According to rev-vdW-DF2, substitutional In on one Si site 1.4 Å below the Si-terminated NiSi2(111) surface (remark: this method missed its lab check on pure metals; metastable, as the impurity lies lower away from the site) has a formation energy of substitutional In at the Si site relative to InH3(g) − 3/2 H2(g) and Si(s) of -0.87 eV and a ΔE_seg (this site minus the equivalent site at 4.6 Å depth) of 0.37 eV. According to optB88-vdW//rev-vdW-DF2, the reaction Ru(cymene)* → Ru(cyclo[C(C(CH3)2)CHCHC(CH3)CHCH])* + H* on Ru(10-11) (cymene: p-cymene) (remark: this method puts whole depositions too far uphill) has a ΔE of reaction with adsorbates at infinite separation of -0.47 eV. At the r2SCAN+rVV10 level, the reaction Ti-O + H2 → Ti-H + H-O of one molecule with one Ti-O bond in amorphous TiO2 (at one 1.92 Å bond picked as typical, with the attacked Ti bonded to 6 O, and the leaving O to 3 Ti at angles of 102° and 160° to the bond, at the transition state) (remark: a learned potential made the glass; reducing the cations instead may be far more favourable; the attacked bond doesn't fully break) shows an atoms-in-molecules (AIM) charge on the Ti undergoing attack of 2.22 e, a net Bader charge on the departing O of -1.24 e, a q_Bader(attacking H of the molecule) of -0.34 e and a partial charge (Bader) on the transferred H of 0.50 e. At the transition-state theory on optB88-vdW//r2SCAN+rVV10 level, the reaction SiMe3(NEt2) → C7H18NSi* + H* (by C-H scission; SiMe3(NEt2) = (diethylamino)trimethylsilane) on bare Mo(110) (1.12 nm² cell, gas at 10 Pa) (remark: r2SCAN+rVV10 missed its lab check on sticking probabilities) shows an Arrhenius activation energy for reaction from the adsorbed state (250 °C) of 0.34 eV, a log10 of the rate constant from the adsorbed state in s⁻¹ at 250 °C of 9.5, a log kb (base 10, backward reaction, s⁻¹) at 250 °C of 4.3 and a log10 of the reactive sticking coefficient at 250 °C of -0.2. At the r2SCAN+rVV10//rev-vdW-DF2 level, an adlayer of AlCl on Ir(111) (1.03 nm² cell) (remark: not checked against measurements; lies above a mixture of thinner and denser layers in rev-vdW-DF2) shows a ΔE_ads per adsorbate (mean, 2.9 nm^-2, negative = exothermic) of -4.23 eV, a ΔE_ads per adsorbate (mean, 3.9 nm^-2, negative = exothermic) of -4.28 eV, a ΔE_ads per adsorbate (mean, 4.8 nm^-2, negative = exothermic) of -4.27 eV and a ΔE_ads per adsorbate (mean, 6.8 nm^-2, negative = exothermic) of -4.33 eV. According to RPBE//rev-vdW-DF2, the reaction Ti(C6H6)* → Ti* + C6H6* on Si-terminated C54-TiSi2(111) (remark: this method puts whole depositions too far uphill) has a ΔE of reaction with adsorbates at infinite separation of 1.14 eV. According to rev-vdW-DF2//r2SCAN+rVV10, a full inhibitor layer of (dimethylamino)dimethyl(octyl)silane (bound by SiMe2(nOct)(NMe2) + H* → SiC10H23* + C2H7N) on amorphous Al2O3 with 7.2×10¹⁴ OH/cm² (inhibitor coverage 2.7 nm⁻² (molecules), 1.11 nm² cell) (remark: r2SCAN+rVV10 missed its lab check on layers' densities and losses; one patch of a glass that a learned potential made; the slab has a lower form) has a mean ΔE_rxn per molecule of -1.24 eV and a re-adsorption reaction energy of the least strongly bound molecule of -1.14 eV. According to r²SCAN, a Cl_Si center in NiSi in Pnma (remark: not checked against measurements) has a ΔEf relative to the most stable Cl site (Ni-rich limit set by E_f = 0 for a native defect) of 0.00 eV, a ΔEf relative to the most stable Cl site (Si-rich limit set by E_f = 0 for a native defect) of 0.42 eV and an E_f − E_f,min for Cl sites at mid-range chemical potentials of 0.00 eV.